Within r²SCAN+U, NiCr₂GeO₆ (space group R3) is found to have a me* in the ab plane of 2.1 m_0 and an electron effective mass me* along the c direction of 3.2 m_0.
TeSe₂O₆ (space group R3) was studied in r²SCAN+rVV10, where its me* in the ab plane equals 0.54 m_0 and its electron effective mass me* along the c direction equals 1.2 m_0.
C₉H₁₃NO₄ (space group Cc) was studied in r²SCAN+rVV10, where its electron mass parallel to the b-axis equals 1.9 m_0 and its electron effective mass perpendicular to the bc plane equals 47 m_0.
LuY₃O₆ (space group C2) was studied in r2SCAN, where its electron effective mass me* along the c direction equals 0.54 m_0, its electron mass parallel to the b-axis equals 0.54 m_0 and its electron effective mass perpendicular to the bc plane equals 0.55 m_0.
C₁₂H₂₀O₂ (space group P2₁) was studied in r²SCAN+rVV10, where its effective electron mass at 3° to the a* axis equals 4.5 m_0, its electron mass parallel to the b-axis equals 4.7 m_0 and its electron effective mass along a direction 3° from [001] equals 9.8 m_0.
FeSe₂O₅ (space group Pbcn) was studied in r²SCAN+U, where its electron effective mass me* along the c direction equals 1.2 m_0, its electron mass parallel to the b-axis equals 1.9 m_0 and its electron mass parallel to the a-axis equals 4.2 m_0.
Within r²SCAN+rVV10, RaHBr (space group P4/nmm) is found to have a me* in the ab plane of 0.43 m_0 and an electron effective mass me* along the c direction of 0.73 m_0.
Within r2SCAN, Ba3V2O3S4 (space group P63) is found to have a me* in the ab plane of 39 m_0 and an electron effective mass me* along the c direction of 1.8 m_0.
Within r²SCAN+rVV10, C9H11ClCu2O10 (space group Cmcm) is found to have an electron effective mass me* along the c direction of 4.0 m_0.
Within r²SCAN+rVV10, TaRhS₄ (space group Pmn2₁) is found to have an electron mass parallel to the a-axis of 0.45 m_0, an electron effective mass me* along the c direction of 6.6 m_0 and an electron mass parallel to the b-axis of 10 m_0.
CaZrCl₆ (space group P3̄1c) was studied in r²SCAN+rVV10, where its me* in the ab plane equals 5.7 m_0 and its electron effective mass me* along the c direction equals 21 m_0.
Ba3SnTe4 (space group P4/mmm) was studied in r²SCAN+rVV10, where its me* in the ab plane equals 0.15 m_0 and its electron effective mass me* along the c direction equals 24 m_0.
Within r²SCAN+rVV10, C₁₆H₁₄BrNO₄ (space group P2₁) is found to have an electron mass parallel to the b-axis of 3.3 m_0.
RbGaAl2Br8 (space group R-3) was studied in r²SCAN+rVV10, where its me* in the ab plane equals 0.44 m_0 and its electron effective mass me* along the c direction equals 0.94 m_0.
Within r2SCAN, AgBSe₂ (space group Pna2₁) is found to have an electron effective mass me* along the c direction of 0.14 m_0, an electron mass parallel to the b-axis of 0.20 m_0 and an electron mass parallel to the a-axis of 0.20 m_0.
Within r²SCAN+rVV10, C14H12N2O4S (space group P21) is found to have an electron mass parallel to the b-axis of 2.9 m_0.
Re₂O₄Cl₅ (space group P1) was studied in r²SCAN+rVV10, where its electron mass 14° off the [101] direction equals 7.5 m_0 and its electron mass 22° off the [11̄1̄] direction equals 17 m_0.
Na₃TaSe₂S₂ (space group Fmm2) was studied in r²SCAN+rVV10, where its electron mass parallel to the b-axis equals 0.90 m_0, its electron mass parallel to the a-axis equals 2.2 m_0 and its electron effective mass me* along the c direction equals 4.1 m_0.
CaAgScCl₆ (space group P3̄1c) was studied in r²SCAN+rVV10, where its me* in the ab plane equals 2.3 m_0 and its electron effective mass me* along the c direction equals 2.2 m_0.
Within r2SCAN, MgCr₅S₈ (space group I4̄m2) is found to have a me* in the ab plane of 2.9 m_0 and an electron effective mass me* along the c direction of 0.89 m_0.
Cr(SH)S (space group Pnma) was studied in r2SCAN, where its electron mass parallel to the a-axis equals 0.39 m_0, its electron mass parallel to the b-axis equals 0.64 m_0 and its electron effective mass me* along the c direction equals 0.70 m_0.
Rb₂B₁₀O₁₄(OH)₄·H₂O (space group P1̄) was studied in r2SCAN, where its me* at 9° from a equals 0.53 m_0, its effective mass of electrons at an angle of 9° to the crystallographic b axis equals 0.56 m_0 and its effective electron mass at 4° to the ab-plane normal equals 0.63 m_0.
Within r2SCAN, KLiRhF₆ (space group P312) is found to have a me* in the ab plane of 13 m_0 and an electron effective mass me* along the c direction of 29 m_0.
AgCrHfS₄ (space group Cm) was studied in r2SCAN, where its electron mass parallel to the b-axis equals 0.28 m_0, its effective electron mass at 8° to the a* axis equals 3.6 m_0 and its electron effective mass along a direction 8° from [001] equals 4.2 m_0.